First-principles data

r2SCAN+rVV10 predicts that SiH2Cl2 adsorbed on AlN(10-10), with one NH2 on each top Al and one H on each top N (coverage 1.08 per nm², intact) (remark: partly dissociated, with a bond stretched by over 18%) has a length of the shortest adsorbate-to-surface Si-N bond of 1.92 angstrom, a N-H(surf)···Cl hydrogen bond length (shortest, H···Cl) of 2.30 angstrom, a largest Si-Cl bond length change, adsorbed minus free molecule of 0.396 angstrom and a largest Si-H bond length change, adsorbed minus free molecule of -0.005 angstrom.